DFT results

crystal; space group; method; net spin moment [μ_B/atom]
Cs2 F4 Sr1; Pbam; DFT-r2SCAN; 0.00
LiFeO2; I-42d; DFT-HSE06; 0.00
Na2 O7 Sr1 Ta2; I4/mmm; DFT-r2SCAN; 0.00
Ni2 Sc1 Sn2 Ta1; P-4m2; DFT-r2SCAN; 0.00